amorphous InGaZnO4 of low density (5.53 g/cm³), O atom (bonded to 1 Ga and 3 Zn; 2.65 Å from the defect) at interstitial H (charge -1; as H on metal; nearest metals Zn at 1.8 Å, In at 1.9 Å, Ga at 2.6 Å, Zn at 2.7 Å and Ga at 3.4 Å)
functional: HSE06 on r²SCAN geometries
remark: such values missed their lab check; a learned potential made the glass; usually not the lowest form at this charge; the sign means little, as η is near 1
nuclear quadrupole coupling constant C_Q of ¹⁷O: 1.59 MHz